Simulation summary

optB86b-vdW gives a bilayer of boron phosphide on MoSSe (S-Mo-Se from the bottom) midway between AbA Ba and AbA Cb stacking (bottom-up stacking notation, uppercase anions, strained into a commensurate 1×1 cell) (remark: not checked against measurements; sensitive to the choice of valence shells) an energy relative to AbA Ba stacking of -3.76 meV per unit cell and an interlayer spacing between the facing atomic planes of 3.507 Å.